{"compound": "Bi2Pt2Te", "space_group": "P21/m, monoclinic", "method": "r2SCAN+rVV10", "EFG tensor eigenvalue Vzz for Te [×10²¹ V/m²]": 20.7, "EFG asymmetry parameter η at the Te site": 0.39}
{"compound": "VW2MoCr", "space_group": "P21/m", "method": "r²SCAN", "average atomic basin volume of vanadium from Bader analysis [Å3]": 10.7, "average atomic basin volume of tungsten from Bader analysis [Å3]": 16.8, "average atomic basin volume of molybdenum from Bader analysis [Å3]": 16.3, "average atomic basin volume of chromium from Bader analysis [Å3]": 12.0}